CaTiAs$_2$ [R$\bar{3}$m, #166] | DFT-r2SCAN | shear modulus 48 GPa | Young's modulus 120 GPa
Na$_2$W$_3$O$_9$ [P$\bar{3}$m1, #164] | DFT-r2SCAN | shear modulus 125 GPa | Young's modulus 319 GPa
Bi$_3$AsSe$_3$ [P2$_1$/m, #11] | DFT-r2SCAN | shear modulus 12 GPa | Young's modulus 30 GPa
CuIn$_3$Sb$_2$Te$_2$ [P$\bar{4}$m2, #115] | DFT-r2SCAN | shear modulus 22 GPa | Young's modulus 56 GPa
LiNi4Ge2 [P42/mnm] | DFT-r2SCAN | shear modulus 51 GPa | Young's modulus 138 GPa
TiOF [P21/c] | DFT-PBEsol | shear modulus 62 GPa | Young's modulus 164 GPa
ScHf$_4$C$_3$N$_2$ [R$\bar{3}$m, #166] | DFT-r2SCAN | shear modulus 194 GPa | Young's modulus 461 GPa
Ni5Ir6 [P-1] | DFT-r2SCAN | shear modulus 146 GPa | Young's modulus 376 GPa
Pt8In [I4/mmm] | DFT-r2SCAN | shear modulus 67 GPa | Young's modulus 183 GPa
CaPd2As [Pnma] | DFT-PBEsol | shear modulus 37 GPa | Young's modulus 101 GPa
Ta$_4$TeSe [P4mm, #99] | r2SCAN+D4 | shear modulus 33 GPa | Young's modulus 86 GPa
NiInSb [F$\bar{4}$3m, #216] | r2SCAN+rVV10 | shear modulus 39 GPa | Young's modulus 103 GPa
Ti$_2$NbSn [Fm$\bar{3}$m, #225] | DFT-r2SCAN | shear modulus 43 GPa | Young's modulus 117 GPa
Na4Ni5O10 [P-1] | r2SCAN+U+rVV10 | shear modulus 72 GPa | Young's modulus 181 GPa
ScReSi [Pnma, #62] | DFT-r2SCAN | shear modulus 103 GPa | Young's modulus 260 GPa
scheelite-type SrMoO4 [I41/a] | DFT-r2SCAN | shear modulus 36 GPa | Young's modulus 92 GPa; vs experimental value: shear modulus 33 GPa, Young's modulus 87 GPa
Ti$_3$CuO [Cmcm, #63] | r2SCAN+rVV10 | shear modulus 96 GPa | Young's modulus 244 GPa
Hf$_4$ZnN$_2$ [Cmcm, #63] | DFT-r2SCAN | shear modulus 120 GPa | Young's modulus 298 GPa
Mg$_8$Hg$_3$PdS$_{12}$ [P1, #1] | DFT-r2SCAN | shear modulus 17 GPa | Young's modulus 48 GPa
Mg$_{16}$Co$_{15}$Ge$_{16}$As [I$\bar{4}$2m, #121] | DFT-r2SCAN | shear modulus 50 GPa | Young's modulus 126 GPa
potassium tungstate [I4/mmm, #139] | DFT-r2SCAN | shear modulus 51 GPa | Young's modulus 129 GPa
YZnGe [P6$_3$/mmc, #194] | DFT-r2SCAN | shear modulus 62 GPa | Young's modulus 150 GPa
Tb$_2$(CN$_2$)$_3$ [C2/m, #12] | DFT-r2SCAN | shear modulus 45 GPa | Young's modulus 120 GPa
Ta$_2$V$_3$Mn [R$\bar{3}$m, #166] | DFT-r2SCAN | shear modulus 100 GPa | Young's modulus 261 GPa
VSe$_5$ [Cmcm, #63] | r2SCAN+D4 | shear modulus 15 GPa | Young's modulus 38 GPa
Ag2CdZn [P4/mmm] | r2SCAN+rVV10 | shear modulus 32 GPa | Young's modulus 88 GPa
Dy$_3$SnSe$_2$ [Immm, #71] | r2SCAN+rVV10 | shear modulus 47 GPa | Young's modulus 116 GPa
B2 CaCd [Pm$\bar{3}$m, #221] | DFT-r2SCAN | shear modulus 20 GPa | Young's modulus 50 GPa
Mg$_4$CoIn$_7$Sn$_4$As$_{16}$ [I$\bar{4}$, #82] | r2SCAN+rVV10 | shear modulus 22 GPa | Young's modulus 58 GPa
Cs$_2$Au$_2$SnS$_4$ [Fddd, #70] | r2SCAN+rVV10 | shear modulus 9 GPa | Young's modulus 23 GPa
Sr$_4$PdCd$_3$ [P4/mmm, #123] | r2SCAN+rVV10 | shear modulus 15 GPa | Young's modulus 40 GPa
FeB [Cmcm] | DFT-r2SCAN | shear modulus 180 GPa | Young's modulus 437 GPa; vs experimental value: FeB (Pnma): Young's modulus 343 GPa (298 K)